First-principles data

Crystal	Space group	Case	Functional	Calculated band gap [eV]
C1 Cl2 Lu2	#166	+2% uniaxial strain along [1-100]	PBEsol+D3(BJ)	0.76
Cl6 Cs1 Sb1	#166	-	DFT-LDA	1.57
S1 Sb2 Te2	#10	-2% uniaxial strain along [010]	r2SCAN+rVV10	0.28
WMo3VC5	Amm2	+2% uniaxial strain along [001]	optB88-vdW	0.00
Au2 Be1 Ge1 Se4	#40	on the lattice of BeAg2GeSe4	HSE06 hybrid DFT	0.00
Mo4 Ta1 W5	#123	-	PBEsol+DMFT	0.00
C1 Te2	#62	-	HSE06+D3	1.61
Cr1 O6 Pb2 W1	#225	-0.8% uniaxial strain along [110]	HSE06 hybrid DFT	0.00